DFT results

At the DFT (r2SCAN) level, La2ScPd4Si3 (P-4m2) shows a mean Bader atomic volume of lanthanum of 21.5 Å3, a mean Bader atomic volume of scandium of 11.5 Å3, a mean Bader atomic volume of palladium of 21.5 Å3 and a mean Bader atomic volume of silicon of 17.4 Å3.

At the DFT (r2SCAN) level, NaTlCaF6 (P42nm) shows a mean Bader atomic volume of sodium of 8.2 Å3, a mean Bader atomic volume of thallium of 15.3 Å3, a mean Bader atomic volume of calcium of 12.0 Å3 and a mean Bader atomic volume of fluorine of 17.3 Å3.

According to DFT (r2SCAN), LaYIrPd (F-43m) has a mean Bader atomic volume of lanthanum of 20.1 Å3, a mean Bader atomic volume of yttrium of 15.2 Å3, a mean Bader atomic volume of iridium of 29.2 Å3 and a mean Bader atomic volume of palladium of 24.1 Å3.

At the r2SCAN+U+rVV10 level, CrBr2 (C2/m) shows a mean Bader atomic volume of chromium of 12.7 Å3 and a mean Bader atomic volume of bromine of 33.7 Å3.

At the r2SCAN+U level, Cr3(P2O7)2 (P-1) shows a mean Bader atomic volume of chromium of 8.9 Å3, a mean Bader atomic volume of phosphorus of 2.7 Å3 and a mean Bader atomic volume of oxygen of 14.1 Å3.

At the DFT (r2SCAN) level, Rh4In3Sn (I4/mmm) shows a mean Bader atomic volume of rhodium of 17.9 Å3, a mean Bader atomic volume of indium of 15.0 Å3 and a mean Bader atomic volume of tin of 15.7 Å3.

According to r2SCAN+rVV10, CsYIn2I6 (R3) has a mean Bader atomic volume of cesium of 41.5 Å3, a mean Bader atomic volume of yttrium of 16.2 Å3, a mean Bader atomic volume of indium of 32.3 Å3 and a mean Bader atomic volume of iodine of 54.8 Å3.

At the DFT (r2SCAN) level, ZnGa6Al (C2/m) shows a mean Bader atomic volume of zinc of 15.9 Å3, a mean Bader atomic volume of gallium of 19.1 Å3 and a mean Bader atomic volume of aluminum of 12.6 Å3.

According to r2SCAN+rVV10, RbKYb2P2 (P4mm) has a mean Bader atomic volume of rubidium of 31.7 Å3, a mean Bader atomic volume of potassium of 25.5 Å3, a mean Bader atomic volume of ytterbium of 19.2 Å3 and a mean Bader atomic volume of phosphorus of 44.9 Å3.

According to DFT (r2SCAN), Zr2Ni4AlSb (P-3m1) has a mean Bader atomic volume of zirconium of 13.7 Å3, a mean Bader atomic volume of nickel of 16.1 Å3, a mean Bader atomic volume of aluminum of 8.5 Å3 and a mean Bader atomic volume of antimony of 21.0 Å3.

At the DFT (r2SCAN) level, GaF3 (R-3c) shows a mean Bader atomic volume of gallium of 6.4 Å3 and a mean Bader atomic volume of fluorine of 13.2 Å3.

According to r2SCAN+rVV10, ZnInF5·7H2O (P-1) has a mean Bader atomic volume of zinc of 8.7 Å3, a mean Bader atomic volume of indium of 11.2 Å3, a mean Bader atomic volume of oxygen of 17.5 Å3, a mean Bader atomic volume of hydrogen of 1.6 Å3 and a mean Bader atomic volume of fluorine of 16.4 Å3.

According to DFT (r2SCAN), Sc6P2Te3Se (C2/m) has a mean Bader atomic volume of scandium of 11.7 Å3, a mean Bader atomic volume of phosphorus of 29.0 Å3, a mean Bader atomic volume of tellurium of 36.4 Å3 and a mean Bader atomic volume of selenium of 29.8 Å3.

At the DFT (r2SCAN) level, Zr5Al (P4/mmm) shows a mean Bader atomic volume of zirconium of 21.9 Å3 and a mean Bader atomic volume of aluminum of 22.6 Å3.

At the DFT (r2SCAN) level, La5Ga2 (Ibam) shows a mean Bader atomic volume of lanthanum of 29.3 Å3 and a mean Bader atomic volume of gallium of 33.2 Å3.

According to DFT (r2SCAN), Ca3Ir2Si3 (Cmcm) has a mean Bader atomic volume of calcium of 14.0 Å3, a mean Bader atomic volume of iridium of 29.4 Å3 and a mean Bader atomic volume of silicon of 21.3 Å3.